We ran HSE06 on an O vacancy near the interface between monoclinic HfO2(001) and amorphous SiO2, HfO2 on top (2.5 Å into monoclinic HfO2 from interface 1, site bonded to 4 Hf) (remark: one site in one model; a metastable level; this method missed its lab check) and found that its transition level above valence band of monoclinic HfO2 (+2/+1) is 3.60 eV, its transition level below conduction band of monoclinic HfO2 (+2/+1) is 2.08 eV, its transition level above valence band of amorphous SiO2 (+2/+1) is 4.15 eV, its transition level below conduction band of amorphous SiO2 (+2/+1) is 3.32 eV, its transition level above valence band of monoclinic HfO2 (+1/0) is 3.46 eV and its transition level below conduction band of monoclinic HfO2 (+1/0) is 2.22 eV.